With DFT (PBEsol), we obtain for Al2NP(11-20) surface (space group R-3m, No. 166) (6.3 Å film) (remark: doubtful) a density of states within about 0.2 eV of the Fermi energy of 0.148 states/eV per atom.
With DFT (PBEsol), we obtain for hexagonal MoP(11-20) surface (6.4 Å film) a density of states within about 0.2 eV of the Fermi energy of 0.747 states/eV per atom.
With DFT (PBE), we obtain for the (010) facet of Nb-Mn compound NbMn (space group Cmmm, No. 65) (9.0 Å film) a density of states within about 0.2 eV of the Fermi energy of 1.079 states/eV per atom, a spin polarization near E_F of -0.93 % and a maximum spin magnetic moment on a single atom of 1.969 μB.
With WC, we obtain for the (110) surface of CoNiGeSi (space group Pmm2) (8.9 Å film) (remark: doubtful: the cells may differ in a second way, such as a distortion that only some of them made, so their differences needn't come from the stated change) a density of states within about 0.2 eV of the Fermi energy of 0.664 states/eV per atom.